Simulation summary

Compound, Space group, Case, Functional, Remark, Result
the gas-phase reaction Hf(CH3)2Cp2 + SiH(OSiH3)3 → HfH(CH3)Cp2 + Si(CH3)(OSiH3)3, -, second reactant: a molecular model of a hydride; surface modeled: silica, transition-state theory with Eckart tunneling on r²SCAN-D4//ωB97X-D3(BJ), not checked against measurements, "log10 of the rate constant in cm³ molecule⁻¹ s⁻¹ (100 °C, high-pressure limit) -27.8; log10 of the rate constant in cm³ molecule⁻¹ s⁻¹ (200 °C, high-pressure limit) -25.6; log10 of the rate constant in cm³ molecule⁻¹ s⁻¹ (300 °C, high-pressure limit) -24.2; log10 of the rate constant in cm³ molecule⁻¹ s⁻¹ (400 °C, high-pressure limit) -23.2"
(10-10) surface of AlN with one NH2 bonded to each outermost aluminum atom and one H to each outermost nitrogen atom, -, "etch step *Al + *NH2 + HF(g) → *Al-F + NH3(g) (HF turning NH2 into NH3), 0.93 nm² cell", r²SCAN+rVV10, the saddle covers only a later part of the step, Al-F distance at the transition state (a bond that the reaction forms) 2.51 Å; N-H distance at the transition state (a bond that the reaction forms) 1.02 Å; F-H distance at the transition state (a bond that the reaction breaks) 1.74 Å; N-Al distance at the transition state (a bond that the reaction breaks) 1.99 Å
initial complex formed by Al(CH3)2Cl and SiH2Cl2 en route to Al(SiHCl2)(CH3)2 and HCl via gas-phase silylation, -, singlet, PBE0-D3(BJ)//ωB97X-D3(BJ), not checked against measurements, enthalpy at 298 K relative to the separated reactants -33.4 kJ/mol
"amorphous MoO3 with an OH density of 4.1 nm⁻², as a model of native Mo oxide", -, "reaction OH* + aniline → NHPh* + H2O, 1.46 nm² cell", optB88-vdW//r²SCAN+rVV10, r2SCAN+rVV10 missed its lab check on barriers; an electron probably moves on adsorption; one patch of a glass that a learned potential made; the adsorbed molecule is an ion, activation barrier (from the adsorbed state) 1.42 eV
"N solute occupying an interstitial site at a Σ75 (3 -4 0)/(2 -11 10) asymmetric boundary in bcc Mo, θ = 52.2°", -, "site ranked 2 of 147 from the most stable by a learned potential, 0.67 solute atoms per nm²", PBEsol + Landauer transport, the same calculation in r2SCAN missed its lab check on pure metals' clean boundaries, specific resistance added to the clean boundary's 0.020 fΩ m²; specific resistance 0.926 fΩ m²; mean electron reflection probability (incident from the (3 -4 0) grain) 53.3 %; mean electron reflection probability (incident from the (2 -11 10) grain) 52.6 %; Landauer conductance per area 0.5718 ×10¹⁵ S/m²
"Hf0.5Zr0.5O2 with the monoclinic P21/c structure, Ca acceptors on 3.12% of the cation sublattice, O-site vacancies (1.56%) providing charge compensation", -, "clamped to the polar phase's (111) plane at +3% biaxial strain, in its own lowest orientation, one quasi-random Zr16Hf15CaO63 cell", r²SCAN+rVV10, -, mean Bader charge of Ca 1.57 e; mean Bader charge of Hf 2.72 e; mean Bader charge of Zr 2.68 e; mean Bader charge of O -1.35 e
Si adatom on the Si-terminated C54 TiSi2(111) surface, -, "top atoms shifted to the lowest form found in the cut's own cell, with a the shortest axis and c the longest", r²SCAN + transition-state theory with r²SCAN vibrations, this method missed its lab check on pure metals' adatoms; a lower path may exist; the path runs obliquely to this direction, "log10 of the defect's own diffusion coefficient in cm²/s at 300 °C (across [-110]) -8.1; log10 of the surface mass-transport diffusivity δD in cm³/s at 100 °C (across [-110], stoichiometric crystal) -28.8; log10 of the surface mass-transport diffusivity δD in cm³/s at 300 °C (across [-110], stoichiometric crystal) -22.2; log10 of the surface mass-transport diffusivity δD in cm³/s at 400 °C (across [-110], stoichiometric crystal) -20.4"
reaction Ru(chd)* + O* → Ru* + cyclo[CH(O)CH2CH2CHCHCH]* on Ru(10-11), -, "chd: 1,3-cyclohexadiene", harmonic transition-state theory on r²SCAN+rVV10//rev-vdW-DF2, "the same calculation in rev-vdW-DF2 missed its lab check on barriers; the saddle is only one stage's, and another may be higher; DFT didn't follow the whole path", "log10 of the forward rate constant in s⁻¹ (200 °C, per site at unit coverages) -9.4; log10 of the forward rate constant in s⁻¹ (300 °C, per site at unit coverages) -5.6; log10 of the forward rate constant in s⁻¹ (400 °C, per site at unit coverages) -2.9; log10 of the backward rate constant in s⁻¹ (300 °C, per site at unit coverages) 2.8"
m-HfO2, -, "As at the Hf position (As_Hf), net spin 1 μB at charge 0 and 0 μB at charge -1", r²SCAN, one charge is never the lowest (negative U); the host also self-traps holes; such energies were too low in their lab check, vertical emission energy if radiative (hole capture at charge -1) 0.37 eV; vertical photoionization energy (hole release from charge 0) 2.30 eV
gaseous MgHEt, -, name: ethylhydridomagnesium, binary-encounter-Bethe (BEB) theory on Hartree-Fock orbitals with an ωB97M-V threshold, not checked against measurements, total electron-impact ionization cross section at 10 eV 0.309 Å²; total electron-impact ionization cross section at 12 eV 0.927 Å²; total electron-impact ionization cross section at 15 eV 2.28 Å²; total electron-impact ionization cross section at 20 eV 4.65 Å²; total electron-impact ionization cross section at 30 eV 7.52 Å²; total electron-impact ionization cross section at 50 eV 9.40 Å²
the aqueous cleavage of the Si-O bond of Si(CH2NH2)(OH)2-OSiH3 (a cluster model of a low-k film or a silane's monolayer) by water (helped by H3PO4), -, "3 further explicit waters, etchant at 1 mol/L, associative path", ωB97M-V/C-PCM//B3LYP-D4, this method missed its lab check, Gibbs energy of the product complex relative to the separated reactants (25 °C) -41.9 kJ/mol
amorphous oxide with a metal composition of In:Ga:Zn = 2:1:1, -, "O atom (bonded to 4 In; 2.67 Å from the defect) at interstitial H (charge -1; as H on metal; nearest metals In at 1.8 Å, Zn at 2.0 Å, In at 2.8 Å, In at 2.9 Å and Ga at 2.9 Å)", LAK on r²SCAN geometries, such values missed their lab check; a learned potential made the glass; usually not the lowest form at this charge, quadrupole coupling C_Q of ¹⁷O -0.93 MHz
V_O+2H complex in a-InZnO (In:Zn = 1:1), -, -, HISS, a learned potential made the glass; not checked against measurements, "standard deviation over sites of the lowest single-hop barrier (charge 0, H moves among the metals) 0.22 eV"
"polar orthorhombic (Pca2_1) HfO2, Al on 6.25% of cation sites, Si on 3.12% of cation sites, compensating O vacancies on 1.56% of O sites", -, "stress-free, one quasi-random Hf29Al2SiO63 cell", LDA, not checked against measurements, lattice constant a 5.169 Å; lattice constant b 4.935 Å; lattice constant c 4.978 Å
polar orthorhombic (Pca21) HfO2 with Sn on 3.12% of the cation sites and uncompensated vacancies on 3.12% of the O sites, -, "stress-free, one quasi-random Hf31SnO62 cell, single domain, axis 1 the long one and 3 along the polarization as counted from fluorite", HSE06, not checked against measurements, "piezoelectric constant d33 -1.3 pm/V; piezoelectric constant d31 -4.3 pm/V; piezoelectric constant d32 -2.2 pm/V; piezoelectric constant d15 -3.9 pm/V; piezoelectric constant d24 5.2 pm/V; piezoelectric constant d33,f of a clamped film (along c) -3.07 pm/V"
a-Si3N4 with 4.3 NH2/nm² and 4.3 NH/nm², -, "reaction [C5H7O2]* + MoO2Cl2 → Cl* + [C5H7O2]MoO2Cl at a full inhibitor layer of acetylacetone (enol) (bound by Hacac + NH2* → C5H7O2* + NH3; 3.4 per nm²), 1.16 nm² cell", r²SCAN+rVV10, not checked against measurements; its edge-sharing tetrahedra may be unusually reactive; one patch of a glass that a learned potential made; the slab has a lower form, reaction energy (from the separated reactants to the adsorbed products) 0.10 eV; reaction energy (from the separated reactants to the separated products) -0.03 eV
"SiClI3/RuSi(110) (CsCl-type, Ru/Si-terminated)", -, -, rev-vdW-DF2, "some starts fell apart, so it may be short-lived", shortest bond from adsorbate I to surface Ru 2.79 Å; Cl-Si bond length within the adsorbate 2.07 Å; longest Si-I bond length within the adsorbate 2.55 Å
two-atom system of uncharged Be and Na in free space, -, "lowest electronic state found, head-on collision, by centre-of-mass energy", scalar-relativistic MP2, not checked against measurements, distance of closest approach (at 1000 eV) 0.2092 Å; distance of closest approach (at 3000 eV) 0.1113 Å
amorphous oxide with a metal composition of In:Ga:Zn = 1:3:2, -, "O atom (bonded to 1 In, 1 Ga and 2 Zn; to 1 In, 1 Ga and 1 Zn without the defect; 3.06 Å from the defect) at an O vacancy holding one H (charge -1; as H on metal; the missing O was bonded to 1 In and 2 Ga; nearest metals Ga at 1.5 Å, Ga at 1.7 Å, In at 2.7 Å, Zn at 3.1 Å and In at 3.5 Å)", r²SCAN, "such values missed their lab check; a learned potential made the glass; metals trap two of the electrons, and in HSE06 such forms are almost never as stable as charge +1", quadrupole coupling C_Q of ¹⁷O -2.80 MHz; field-gradient asymmetry η 0.44
the gas-phase ligand exchange Mo(CH2CHCH2)Cp(CO)2 + AlCl3 → MoCpCl(CO)2 + Al(CH2CHCH2)Cl2, -, -, ωB97X-D3(BJ), -, Mo-C distance (reacting bond in the first reactant) 2.20 Å; Mo-C Mayer bond order (reacting bond in the first reactant) 1.98; Hirshfeld charge on the Mo in the first reactant 0.38 e; Al-Cl distance (reacting bond in the second reactant) 2.07 Å; Al-Cl Mayer bond order (reacting bond in the second reactant) 1.27; Hirshfeld charge on the Al in the second reactant 0.54 e
Σ83 (735)[11-2] symmetric tilt grain boundary in rock-salt TaC, -, -, RPBE, not checked against measurements, grain boundary energy 2.252 J/m²
(0001)-oriented alpha-quartz SiO2 substrate with 9.7 geminal surface hydroxyls per nm², -, "ordered monolayer of the aminosilane C16H37NSi (O-H* + R-SiMe2(NMe2) → O-SiMe2R* + HNMe2, R = dodecyl), 2.44 molecules per nm², 2 per cell", rev-vdW-DF2, this kind of calculation missed its lab check, "monolayer thickness (from the uncoated surface's top atom to the molecules', not counting H) 9.7 Å"
Al1 Ru1, Pm-3m, "vacancy-assisted Pd migration, on Ru's site, paired with a vacancy of Ru", RPBE on r²SCAN geometries, not checked against measurements, solute-vacancy binding energy (positive if they attract) 0.13 eV
amorphous oxide with a metal composition of In:Ga:Zn = 5:1:6, -, "O atom (bonded to 3 In and 1 Zn; 3.83 Å from the defect) at interstitial H (charge +1; as a hydroxyl; nearest metals Zn at 2.2 Å, Zn at 2.3 Å, Zn at 2.4 Å, In at 2.8 Å and In at 2.9 Å)", r²SCAN, such values missed their lab check; a learned potential made the glass, quadrupole coupling C_Q of ¹⁷O 1.84 MHz; field-gradient asymmetry η 0.62